DFT results

1. Mn4Fe4Ni in I4/mmm: MEAM (force field) bulk modulus 151 GPa
2. CsAgCdS2 in P2/c: r2SCAN meta-GGA electron effective mass 0.37 m_e
3. chalcopyrite cadmium silicon arsenide, -2% uniaxial strain along [001]: r2SCAN meta-GGA hole mass (harmonic mean over directions) 0.160 m_e, energy relative to the unstrained cell 1.522 meV/atom, uniaxial stress, positive in tension -0.940 GPa
4. TiRu7 in Fm-3m: PET-OMat-S (machine-learned potential) bulk modulus 260 GPa
5. tetragonal MgY2 in I4/mmm, on the lattice of MgLa2: r²SCAN+rVV10 calculated band gap 0.00 eV
6. monoclinic C14H4S12 in P2_1, -2.4% uniaxial strain along [100], other dimensions held: rVV10 (remark: doubtful: the cell isn't fully relaxed) calculated smallest direct gap 1.112 eV
7. CrPdNi6 in P4/mmm: DFT (PBEsol) lattice constant a 3.524 Å, lattice constant c 7.070 Å, density 9.654 g/cm³, mean distance to the nearest neighbour 2.445 Å
8. tetragonal Ti2NbCu12 in I4/m, at 5 GPa: r2SCAN meta-GGA lattice constant a 5.669 Å, lattice constant c 11.34 Å, density 8.670 g/cm³, mean distance to the nearest neighbour 2.496 Å, shortest distance from Cu to its first shell of neighbours 2.476 Å, longest distance from Cu to its first shell of neighbours 2.676 Å
9. rhombohedral Li6MoO6 in R-3: DFT (PBEsol) elastic constant C33 118.0 GPa, elastic constant C44 57.93 GPa, Poisson's ratio (Hill average) 0.238, longitudinal speed of sound in a polycrystal 6.475 km/s, transverse speed of sound in a polycrystal 3.796 km/s, elastic Debye temperature 597.2 K
10. tetragonal Ru5Mo3 in P4/mmm, on the lattice of W5Mo3: HSE06 hybrid DFT density of states within about 0.2 eV of the Fermi level 0.503 states/eV per atom
11. WPd3Cu2 in P4/mmm, +2% biaxial strain in the (001) plane: TASK density of states within about 0.2 eV of the Fermi level 0.476 states/eV per atom
12. triclinic Y3CuSe6 in P-1, +1% uniaxial strain along [001]: HSE06 hybrid DFT energy relative to the unstrained cell 0.501 meV/atom, uniaxial stress, positive in tension 0.625 GPa